{"formula": "3R-CaGe2", "sg": "R-3m", "case": "(11-26) surface", "xc": "r2SCAN+rVV10", "surface energy [J/m²]": 1.13}
{"formula": "orthorhombic CuPrSrSe3 (012)", "sg": "Pnma, No. 62", "xc": "r2SCAN+rVV10", "surface energy [J/m²]": 0.73}
{"formula": "monoclinic Sn2CoFe (001)", "sg": "P2/m, No. 10", "xc": "PBEsol", "surface energy [J/m²]": 1.34}
{"formula": "cubic Pt2Tl2O7 (111)", "sg": "Fd-3m, No. 227", "xc": "r2SCAN", "remark": "may be polar", "surface energy [J/m²]": 1.56}
{"formula": "orthorhombic ZnLa3O (110)", "sg": "Imma, No. 74", "xc": "r2SCAN+rVV10", "surface energy [J/m²]": 1.10}
{"formula": "LuFe4B", "sg": "P6/mmm", "case": "(11-21) surface", "xc": "r2SCAN", "surface energy [J/m²]": 2.45}
{"formula": "tetragonal Al4InRh5 (001)", "sg": "P4/mmm, No. 123", "xc": "r2SCAN", "surface energy [J/m²]": 1.46}
{"formula": "orthorhombic Mg2BaF6 (201)", "sg": "Pnma, No. 62", "xc": "r2SCAN", "surface energy [J/m²]": 0.62}
{"formula": "skutterudite Ru4SrSb12 (301)", "xc": "r2SCAN", "surface energy [J/m²]": 0.96}
{"formula": "orthorhombic SnZnN2 (210)", "sg": "Pna2_1, No. 33", "xc": "r2SCAN+rVV10", "remark": "may be polar", "surface energy [J/m²]": 1.91}
{"formula": "cubic PtSrGe (211)", "sg": "P2_13, No. 198", "xc": "r2SCAN+rVV10", "surface energy [J/m²]": 1.20}
{"formula": "Ca3WO6", "sg": "P21/c", "case": "(11-1) surface", "xc": "r2SCAN+rVV10", "surface energy [J/m²]": 1.37}
{"formula": "tetragonal GaAgTe2 (102)", "sg": "I-42d, No. 122", "xc": "r2SCAN", "surface energy [J/m²]": 0.31}
{"formula": "monoclinic Ga4SiO8 (71-1)", "sg": "C2/m, No. 12", "xc": "r2SCAN", "surface energy [J/m²]": 1.22}
{"formula": "orthorhombic ScGeTe4 (011)", "sg": "Cmc2_1, No. 36", "xc": "r2SCAN+D4", "surface energy [J/m²]": 0.26}
{"formula": "rhombohedral Fe8VZr3 (11-23)", "sg": "R3m, No. 160", "xc": "r2SCAN", "surface energy [J/m²]": 2.46}